Simulation summary

an excess Cd atom dissolved in porous OSG (SiCOH) at two methyl groups per three Si (charge state q = 0, lowest-energy site per supercell, averaged over supercells) was studied in r²SCAN (remark: this method missed its lab check; the glass is a bond-switching model), where its distance between Cd and the closest atom equals 3.31 angstrom.

Cadmium on the aluminum sublattice at the Al-core 30° Shockley partial dislocation in aluminum phosphide (space group F$\bar{4}$3m, cubic) (Burgers vector 1/6⟨112⟩, line along ⟨110⟩, glide plane (111), core structure: glide set, with its core atoms paired along the line, one defect per 15.5 Å of line) was studied in r²SCAN, where its nearest-neighbor distance of Cd in bulk, q = -1 equals 2.52 angstrom and its q_Löwdin(Cd), bulk, defect charge -1 equals 1.32 e.